Calculated properties

| formula | space group | theory | bulk modulus [GPa] |
|---|---|---|---|
| Co3Be7Si2 | I4/mmm | DFT-r2SCAN | 179 |